Computed values

| Crystal | Space group | System | Method | Remark | Result |
|---|---|---|---|---|---|
| LiCu2TaSe4 | P-42m | W_Ta center, 1/4 substitution | MS1 | - | net spin moment of the cell 1 μB; largest spin moment on one atom 0.603 μB |
| Ba2BiTaO6 | C2/m | Nb substituting for Bi, 1 in 4 | AM05 | - | net spin moment of the cell 2 μB; largest spin moment on one atom 1.288 μB |
| Li7TaO6 | R3 | Mn_Li center (site 1 of 3), 1/14 substitution | r2SCAN+rVV10 | - | net spin moment of the cell 4 μB; largest spin moment on one atom 4.231 μB |
| 2H-ScCuO2 | - | Fe_Cu center, 1/8 substitution | vdW-DF2 | - | net spin moment of the cell 2.999 μB; largest spin moment on one atom 2.801 μB |
| Ti3CrN4 | Pmmm | neutral N vacancy (site 3 of 3), 32-atom cell | r2SCAN | doubtful | net spin moment of the cell 8.299 μB |
| ScGe2TaO8 | I-4 | neutral V_Ge center (site 2 of 2), supercell of 24 atoms | r2SCAN+D3(BJ)-ATM | - | net spin moment of the cell 4 μB; largest spin moment on one atom 0.794 μB |
| 2H-WSe2 | - | Co_W center, 1/8 substitution | DD-RSH-CAM | - | net spin moment of the cell 1 μB; largest spin moment on one atom 2.452 μB |
| Mg2SiO4 | Cmc21 | Rh_Si center, 1/6 substitution | MVS | - | net spin moment of the cell 1.001 μB; largest spin moment on one atom 0.576 μB |
| Ba2HfZrO6 | Fm-3m | neutral Hf_i center, supercell of 40 atoms | r2SCAN | doubtful: the moment doesn't fit the electron count, so bands are partly filled on this k-mesh | net spin moment of the cell 2.667 μB; largest spin moment on one atom 1.171 μB |
| NbMoSeTe3 | P3m1 | Ta_Nb center, 1/4 substitution | HSE06 | - | net spin moment of the cell 3.767 μB; largest spin moment on one atom 0.695 μB |
| PbCl2-type SnCl2 | - | Bi_Sn center, 12.5% Bi-doped | r2SCAN+rVV10 | - | net spin moment of the cell 0.999 μB; largest spin moment on one atom 0.418 μB |
| wolframite-type MgMoO4 | P2/c | Fe substituting for Mo, 1 in 4 | PBEsol | - | net spin moment of the cell 2 μB; largest spin moment on one atom 1.446 μB |
| CaIrO3-type NaCoF3 | - | O_F center (site 1 of 2), 1/18 substitution | r2SCAN | - | net spin moment of the cell 19 μB; largest spin moment on one atom 2.805 μB |
| RbNaMg2P2 | P4mm | neutral V_Na center, supercell of 24 atoms | DD-RSH-CAM | doubtful | net spin moment of the cell 1 μB |
| M-type GdTaO4 | C2/c | Re_Ta center, 12.5% Re-doped | r2SCAN | - | net spin moment of the cell 58 μB; largest spin moment on one atom 6.938 μB |
| SnGeO3 | P21/c | Sb_Ge center, 1/8 substitution | LDA | doubtful | net spin moment of the cell 0.153 μB; largest spin moment on one atom 0.031 μB |
| Cs2OsCl5Br | I4mm | I_Br center, 1/4 substitution | r2SCAN-L | - | net spin moment of the cell 8.001 μB; largest spin moment on one atom 1.477 μB |
| Mg2VRh5B2 | P4/mbm | Ti substituting for V, 1 in 4 | PBEsol | doubtful | net spin moment of the cell 0.816 μB |
| Dion–Jacobson CsBa2Nb3O10 | - | neutral V_Ba center, supercell of 32 atoms | SCAN | - | net spin moment of the cell 2 μB; largest spin moment on one atom 0.513 μB |
| LiTlSSe | C2 | P_S center, 1/10 substitution | r2SCAN | - | net spin moment of the cell 1 μB; largest spin moment on one atom 0.546 μB |
| TiVO4 | P-1 | S substituting for O (site 3 of 4), 1 in 24 | EV93 | - | net spin moment of the cell 5.989 μB; largest spin moment on one atom 0.973 μB |
| InAl4As2Sb3 | R3m | S_As center (site 1 of 2), 12.5% S-doped | HSE06 | doubtful | net spin moment of the cell 0.000 μB; largest spin moment on one atom 0.027 μB |
| CuBO2 | I-42d | Pb_B center, 1/10 substitution | TASK | - | net spin moment of the cell 0.996 μB; largest spin moment on one atom 0.270 μB |
| Bi2Si3O9 | P63/m | Cr_Bi center, 1/4 substitution | vdW-DF-cx | - | net spin moment of the cell 3 μB; largest spin moment on one atom 2.817 μB |